DFT results

With perturbation theory (r2SCAN), we obtain for CuBe2BS4 [I-4] (temperature: 300, bands: hse06, carriers: holes, doping: 19) a clamped-ion permittivity ε∞ used for AMSET transport calculations of 6.1.

Calculations on Bi2MgI2 [R-3m] (temperature: 300, bands: hse06, carriers: holes, doping: 19) with phonons at Γ and the response to a field (r2SCAN+rVV10) yield an AMSET input static dielectric constant ε0 of 10.4 and an effective polar optical phonon energy of 22 meV.

With r2SCAN meta-GGA, we obtain for Sr3BP3 [P63/m] a highest zone-centre vibrational wavenumber excluding the longitudinal-optical (LO) shift of 612 cm^-1, a frequency of the most intense IR-active mode of 612 cm^-1, a fraction of the total IR intensity in the strongest line of 44 %, an integrated molar absorption coefficient of the strongest IR line of 1534 km/mol per formula unit and a total IR intensity per unit volume of 18.36 km/mol per Å³.

Calculations on CsLuO2 [R32] with r2SCAN meta-GGA yield a formation enthalpy of -2.84 eV per atom.

With r2SCAN+rVV10, we obtain for CsTh2Te6 [Amm2] a fraction of incident solar radiation absorbed by a flat surface of 63 %, a plasmonic quality factor −ε1/ε2 at 633 nm of 0.00, a R(633 nm) of 32 %, a luminous transmittance in daylight (200 nm film) of 5 % and a ΔR between polarizations at 633 nm of 17 points.

Calculations on filled skutterudite CaOs4Sb12 [Im-3] with a learned potential, quasi-harmonic to first order, on a structure that the potential relaxed and DFT didn't yield an orientationally averaged coefficient of linear thermal expansion α at 300 K from a machine-learned interatomic potential of 7.9 ×10⁻⁶ K⁻¹, an average linear CTE (300–1000 K, MLIP) of 8.1 ×10⁻⁶ K⁻¹, a mean Grüneisen constant at 300 K using a machine-learned force field of 1.53, a constant-volume temperature derivative of pressure at 300 K from a machine-learned force field of 2.57 MPa/K, a linear thermal expansion coefficient along the a axis at 300 K from a machine-learning potential of 7.9 ×10⁻⁶ K⁻¹ and a coefficient of thermal expansion in the b direction at 300 K calculated with a machine learning interatomic potential of 7.9 ×10⁻⁶ K⁻¹.

With r2SCAN+rVV10, averaged at 300 K, we obtain for anti-CdCl2-type dicesium oxide [R-3m] a mean hole effective mass mh* of 2.945 mₑ.

Calculations on Rb4K6Tl5Cl15 [Immm] with HSE06 hybrid DFT yield a calculated minimum vertical gap between the valence and conduction bands of 4.91 eV and a calculated electronic band gap Eg with SOC included of 4.41 eV.

With HSE06 hybrid DFT, we obtain for BiThO3(IO3) [Pca21] a calculated minimum vertical gap between the valence and conduction bands of 4.00 eV and a calculated electronic band gap Eg with SOC included of 3.25 eV.

With r2SCAN meta-GGA, we obtain for Ba2ThSnO6 [R-3] a volume per atom of 16.2 Å³ per atom.

Calculations on LiCl3 [Pnma] with time-dependent r2SCAN yield a position of the main maximum of −Im(1/ε) in TD-DFT of 20.8 eV.

Calculations on RbAlSi2O6 [C2221] with r2SCAN meta-GGA yield a ΔE vs. competing phases of 15 meV/atom.